First-principles data

TaMnCo4 (space group F-43m) | DFT (r2SCAN) | electronic DOS at the Fermi energy 0.85 per eV per atom
TaNi₁₂Ge₃ (space group P4/mmm, #123) | DFT (r2SCAN) | bandwidth of hyperbolic dispersion 0.00 eV | average interband contribution to Im(ε) in the 800–2500 nm range 52
RbEuS2 (space group R-3m) | r2SCAN+rVV10 | magnetization M 1.50 μB/atom
C₇H₇Cl₅Ru (space group P1̄, #2) | r2SCAN+rVV10 | ΔE_hull 158 meV/atom | E_coh 4.39 eV/atom | density 2.28 g cm⁻³
SrFe₂IrO₆(O₂) (space group P1̄, #2) | hybrid DFT (HSE06) | calculated minimum direct energy gap 0.90 eV
Ti₃Ni₄Al₂ (space group P3̄m1, #164) | DFT (r2SCAN) | average Bader volume per Ti atom 10.2 Å3 | average Bader volume per Ni atom 17.2 Å3 | average Bader volume per Al atom 8.6 Å3
IrSn₃S (space group C2/c, #15), iridium-193 Mössbauer spectra | DFT (r2SCAN) | mean IS (vs. metallic Ir) -0.13 mm/s
ordered W₂.₅Mo₀.₅Cr₂ (space group P4/mmm, #123) | DFT (r2SCAN) | calculated electronic band gap 0.00 eV